Calculated properties

compound  symmetry  theory  result
In<sub>7</sub>IrVO<sub>8</sub>  #216  r²SCAN+U and HSE06  electronic part of the relative permittivity (ε<sub>el</sub>) 6.17; ionic contribution to the dielectric constant 11.8; refractive index n 2.48; birefringence magnitude 0.000; reflectivity below the band gap 0.181; electronic contribution to the polarizability 39.9 Å³ per formula unit
NaMnZr2F11  C2/m  HSE06 hybrid DFT  electronic part of the relative permittivity (ε<sub>el</sub>) 2.11; refractive index n 1.45; birefringence magnitude 0.014; reflectivity below the band gap 0.034; electronic contribution to the polarizability 14.3 Å³ per formula unit
Li<sub>3</sub>(TeO<sub>3</sub>)(OH)  #11  HSE06 hybrid DFT  electronic part of the relative permittivity (ε<sub>el</sub>) 2.82; refractive index n 1.68; birefringence magnitude 0.070; reflectivity below the band gap 0.064; electronic contribution to the polarizability 9.18 Å³ per formula unit
PbZrF6  Cmme  HSE06 hybrid DFT  electronic part of the relative permittivity (ε<sub>el</sub>) 2.76; refractive index n 1.66; birefringence magnitude 0.019; reflectivity below the band gap 0.062; electronic contribution to the polarizability 9.96 Å³ per formula unit
YAg<sub>2</sub>BiS<sub>4</sub>  #10  r2SCAN meta-GGA  electronic part of the relative permittivity (ε<sub>el</sub>) 10.2; ionic contribution to the dielectric constant 37.7; refractive index n 3.20; birefringence magnitude 0.326; reflectivity below the band gap 0.274; electronic contribution to the polarizability 31.5 Å³ per formula unit
CdGeN2  I-42d  HSE06 hybrid DFT  electronic part of the relative permittivity (ε<sub>el</sub>) 5.76; refractive index n 2.40; birefringence magnitude 0.030; reflectivity below the band gap 0.169; electronic contribution to the polarizability 7.64 Å³ per formula unit
Bi5Al3Cl12  R-3c  r²SCAN and r²SCAN+rVV10  electronic part of the relative permittivity (ε<sub>el</sub>) 4.09; ionic contribution to the dielectric constant 7.43; refractive index n 2.02; birefringence magnitude 0.115; reflectivity below the band gap 0.114; electronic contribution to the polarizability 72.0 Å³ per formula unit
BaSn<sub>2</sub>O<sub>2</sub>(OH)<sub>2</sub>  #11  r²SCAN and r²SCAN+rVV10  electronic part of the relative permittivity (ε<sub>el</sub>) 4.34; ionic contribution to the dielectric constant 5.80; refractive index n 2.08; birefringence magnitude 0.255; reflectivity below the band gap 0.124; electronic contribution to the polarizability 18.4 Å³ per formula unit